Calculated properties

adsorbate-free Ir (111) facet, As atom (bonded to 3 Ir of the surface) of reacted AsH3 (split into As (on Ir) and 3 × H (on Ir)), coverage 0.98 per nm² / r2SCAN+rVV10 (remark: other products may be lower) / shortest As–Ir_surf bond distance: 2.41 angstrom / max. As-Ir bond length (adsorbate-substrate): 2.43 angstrom / perpendicular height above the outermost heavy atom of the adsorbate-free substrate: 1.9 angstrom